- CuLaNi [Pmma]: r²SCAN volume 19.9 Å³ per atom
- Ag2Se2Te [C2/m]: r2SCAN+rVV10 volume 24.0 Å³ per atom